Q: What does optB88-vdW//r2SCAN+rVV10 give for the reaction Ru(EtCp)* + H2 → RuH* + EtCpH on amorphous Si3N4 with 4.3 NH2 and 4.3 NH per nm², carrying the product of N-H* + Ru(EtCp)2 → N-Ru(EtCp)* + EtCpH (1.16 nm² cell) (remark: not checked against measurements; its edge-sharing tetrahedra may be unusually reactive; one patch of a glass that a learned potential made; the precursor's own reaction is doubtful; the slab has a lower form)?
A: The ΔE‡ (from the adsorbed state) is 0.86 eV, the TS energy relative to separated reactants is 0.75 eV, the ΔE_r for non-interacting reactants going to non-interacting products is 3.23 eV and the reaction energy from the separated reactants to the separated products, with the surface annealed is 2.58 eV.

Q: What does HSE06-D3(BJ)//r2SCAN+rVV10 give for the reaction O-H* + (O)2Si(SiCl3)Cl* → (O)3Si(SiCl3)* + HCl (later ligand exchange; following O-H* + Si2Cl6 → O-Si(SiCl3)Cl2* + HCl and then O-H* + O-Si(SiCl3)Cl2* → (O)2Si(SiCl3)Cl* + HCl; the grafted Si is bonded to two O of the surface; SiCl3 = trichlorosilyl) on amorphous SiO2 with 4.1 OH/nm² (surface supercell of 1.45 nm²) (remark: r2SCAN+rVV10 missed its lab check on barriers; may be largely strain; one patch of a glass that a learned potential made)?
A: The activation barrier is 2.96 eV and the reverse reaction barrier relative to the adsorbed product state is 0.96 eV.

Task: estimate the rev-vdW-DF2//r2SCAN+rVV10 result for the reaction SiH3Cl(g) → SiH2Cl* + H* (dissociative adsorption) at two bonded surface atoms (bare Si and bare Si) on H-covered Si(110) surface, apart from the reacting sites (surface supercell of 1.25 nm²) (remark: r2SCAN+rVV10 missed its lab check on barriers).
Answer: transition-state energy relative to the adsorbed state 0.24 eV, transition state energy with respect to the isolated reactants -0.17 eV, reverse reaction barrier 2.03 eV and effective energy barrier (largest climb from any state to any later state on the path) 0.24 eV

Task: estimate the HSE06-D3(BJ)//r2SCAN+rVV10 result for the reaction CH3* + H* → CH4(g) (recombinative desorption) at two neighbouring atoms of a step's edge (Ge-CH3 and Ge-H) on 2×1-reconstructed Si(001) with unrebonded SB steps, otherwise H-terminated (surface supercell of 4.73 nm²) (remark: r2SCAN+rVV10 missed its lab check on barriers; a spin crossing wasn't calculated; a state with two lone dangling bonds may have a lower, spin-polarized form).
Answer: activation barrier 2.57 eV

Q: What does r2SCAN+rVV10 give for the reaction MoCl5 → MoCl4* + Cl* at a full inhibitor layer of pivalic acid (bound by tBuCOOH → C5H9O2* + ½ H2; 3.9 per nm²), less one molecule per cell, on TiN (100), bare (supercell area of 1.78 nm²) (remark: not checked against measurements; the adsorbed precursor is ionized, so this holds only at about one per cell)?
A: The ΔE‡ (from the adsorbed state) is 0.31 eV.